cubic GaPtMo₆ [Pm3̄], point defect Va_Mo×, periodic cell with 32 atoms by HSE06 → density of states within about 0.4 eV of the Fermi level 0.545 states/eV per atom
Ti [P6/mmm], As substituting for Ti (11-fold site), 1 in 36 by HSE06 → density of states within about 0.4 eV of the Fermi level 0.655 states/eV per atom
trigonal Al₂Co₂Ge [P3̄m1], point defect Coᵢ×, periodic cell with 30 atoms by AM05 → density of states within about 0.4 eV of the Fermi level 0.533 states/eV per atom
monoclinic Pb₃Li₈ [C2/m] by OFR2 → density of states within about 0.4 eV of the Fermi level 0.240 states/eV per atom
Pd3In [Pm-3m], Nb substituting for In, 1 in 8 by r²SCAN → density of states within about 0.4 eV of the Fermi level 0.588 states/eV per atom
orthorhombic Pd₆Sc₃Lu₂Y [Immm] by optPBE-vdW → density of states within about 0.4 eV of the Fermi level 0.690 states/eV per atom
trigonal Al₈Hf₃Sc [P3m1] by HSE06 → density of states within about 0.4 eV of the Fermi level 0.315 states/eV per atom
tetragonal ZrYSb [I4/mmm], point defect Va_Zr×, periodic cell with 30 atoms by LDA → density of states within about 0.4 eV of the Fermi level 0.970 states/eV per atom
Fe2TlS2 [I4/mmm] by HSE06 → density of states within about 0.4 eV of the Fermi level 0.249 states/eV per atom
rhombohedral Al₄Co₂Mn [R3̄m], point defect Alᵢ×, periodic cell with 42 atoms by PBEsol → density of states within about 0.4 eV of the Fermi level 0.525 states/eV per atom, net spin moment of the cell 0.000 μB, largest spin moment on one atom 2.561 μB
hexagonal Rh₆HfGe₃P [P6̄m2], point defect Hᵢ×, periodic cell with 33 atoms by r2SCAN+D3(BJ)+SOC → density of states within about 0.4 eV of the Fermi level 0.431 states/eV per atom
orthorhombic VTaGe [Pnma], point defect Zr_V, doped with 25% zirconium by r²SCAN → density of states within about 0.4 eV of the Fermi level 0.377 states/eV per atom
Sr2Au3Al4Sb [P-4m2], neutral Sr vacancy, 30-atom cell by r²SCAN → density of states within about 0.4 eV of the Fermi level 0.401 states/eV per atom
orthorhombic W₃B [Cmcm] by PBEsol → density of states within about 0.4 eV of the Fermi level 0.530 states/eV per atom
triclinic Ir₂Y₅ [P1̄], point defect Ru_Ir, substituted fraction x = 1/8 by PBEsol → density of states within about 0.4 eV of the Fermi level 0.975 states/eV per atom
tetragonal CuRh₃Sc₄ [P4/mmm], point defect Cu_Sc× (14-fold site), periodic cell with 32 atoms by r2SCAN+SOC → density of states within about 0.4 eV of the Fermi level 0.463 states/eV per atom